Calculated properties

When Y2Mo3O12 in C2/c is calculated with r²SCAN, the magnetic moment is 0.00 μB per atom.

When Ba2ZrWO6 in Fm-3m is calculated with r²SCAN, the density is 7.62 g/cm³, the energy above competing phases is 80 meV/atom, the cohesive energy is 6.56 eV/atom and the states at Fermi level is 0.23 per eV per atom.

We ran r2SCAN with independent particles and HSE06's gap, where absorption reaches 1 per μm on Cu2CdSiSeS3 in Cm and found that its photon energy at which absorption reaches 1 per μm is 2.22 eV.

We ran r²SCAN on the (11-20) surface of Sc4Zr5 in R-3m and found that its work function is 3.14 eV.

When Ca2Sc4SiS5 in P2/m is calculated with a learned potential, on a structure that the potential relaxed and DFT didn't, the volume by a learned potential, on a structure that it relaxed and DFT didn't is 19.47 Å³ per atom, the formation energy by a learned potential, on a structure that it relaxed and DFT didn't is -1.977 eV per atom and the energy above rivals by a learned potential, on a structure that it relaxed and DFT didn't is 31 meV per atom.

We ran PBEsol on the (10-12) surface of MgHfO2 in P63/mmc and found that its surface energy is 1.44 J/m².

When RuSbAs in P21/c (temperature: 600, bands: hse06, carriers: electrons, doping: 19) is calculated with AMSET without the carriers' screening of phonons (r2SCAN's bands fitted to HSE06's, with spin-orbit coupling), the mobility of electrons at 600 K by AMSET is 48 cm²/(V s), the mobility of electrons at 600 K by AMSET along the second-best axis is 56 cm²/(V s), the share of polar phonons in the pure crystal's scattering of electrons at 600 K is 95 %, the rate at which polar phonons scatter electrons in the pure crystal at 600 K is 53.1 per ps, the mobility with 10¹⁹ electrons per cm³ at 600 K by AMSET is 44 cm²/(V s) and the conductivity with 10¹⁹ electrons per cm³ at 600 K by AMSET is 70 S/cm.

When Ti2O3 in Immm is calculated with r2SCAN+U, the magnetic moment is 0.00 μB per atom.

When CaBeO2 in I-42d is calculated with an optimally tuned hybrid (PBE-based), the calculated excess of the least direct gap over the band gap, by the optimally tuned hybrid is 0.00 eV, the tuned share of exact exchange at short range is 31.1 % and the spread of the Wannier function that it's tuned on is 1.08 Å².

When NaAgCu2O4 in C2/m is calculated with HSE06, the volume is 12.3 Å³ per atom.

We ran HSE06 on Bi4GeSe7 in P-3m1 and found that its calculated least direct gap is 0.73 eV.

When YHf3C4 in Pm-3m is calculated with r²SCAN, the density is 10.54 g/cm³, the energy above competing phases is 162 meV/atom, the cohesive energy is 7.51 eV/atom and the states at Fermi level is 0.28 per eV per atom.

When orthorhombic GdMn2O5 is calculated with r²SCAN, the largest atomic moment is 6.88 μB, the magnetisation is 0.00 T and the lead of parallel spins over the best other order is -21 meV per magnetic atom.

When (NF3)(CF4) in P21/m is calculated with r2SCAN+rVV10, the volume is 12.9 Å³ per atom.

When Li8CuAg2AuSb4 in I-42m (gap: HSE06, wavelength: 365, period: 100, width: 30, height: 150) is calculated with Meep, on r2SCAN with the gap of HSE06, the wire-grid extinction ratio at 365 nm is 54.6 dB and the wire-grid transmittance at 365 nm is 58 %.

When MgAs2I2 in R-3m is calculated with rev-vdW-DF2, the calculated band gap is 0.00 eV.